According to optB88-vdW//rev-vdW-DF2, the reaction CH3CH(CH3)OH* → CH3CH(CH3)O* + H* on Mo(110) precovered with 5.3 I per nm² (1.12 nm² cell) (remark: the same calculation in rev-vdW-DF2 missed its lab check on clean surfaces' barriers) has an E_TS − E_IS, with the adsorbed reactant as initial state of 0.53 eV and a transition-state energy relative to that on the clean surface, both referenced to the gas phase of 0.50 eV.
According to RPBE//rev-vdW-DF2, the reaction Ir(EtCp)(CO)2* → Ir(cyclo[C(CHCH3)CHCHCHCH])(CO)2* + H* on Ir(111) precovered with 1.9 (EtCp) per nm² (1.61 nm² cell) (remark: an adsorbate's ring lies on the surface, and has nearly left its metal; the reactant is unbound in this method, so this means little) has an E_TS − E_IS, with the adsorbed reactant as initial state of 0.41 eV.
At the optB88-vdW//rev-vdW-DF2 level, the reaction Ru(EtCp)(dmpd)* → Ru(EtCp)* + dmpd* on Ru(10-15) (dmpd: 2,4-dimethylpentadienyl) (remark: the same calculation in rev-vdW-DF2 missed its lab check) shows an E_TS − E_IS, with the adsorbed reactant as initial state of 0.13 eV and an apparent activation energy relative to the gas-phase reactant of -4.04 eV.